{"formula": "InGaZnO4 quenched into the amorphous state at 3 K ps⁻¹", "case": "In atom (neighbours O at 2.04, 2.11, 2.20 and 2.27 Å; nearest metal In at 3.09 Å; 2.08 Å from the defect) with the most spin in its sphere at an O vacancy (charge +1; the missing O was bonded to 3 In; nearest metals In at 2.1 Å, In at 2.2 Å, In at 2.3 Å, Zn at 2.9 Å and Ga at 3.4 Å)", "xc": "DFT (r2SCAN)", "remark": "a learned potential made the glass; this form is never the stable one in HSE06", "atomic s spin population ρ_s in the PAW sphere [electrons]": 0.083, "l = 1 projected spin population in the atom's PAW augmentation sphere [electrons]": 0.045, "n_d↑ − n_d↓ in the atom's PAW sphere [electrons]": 0.006}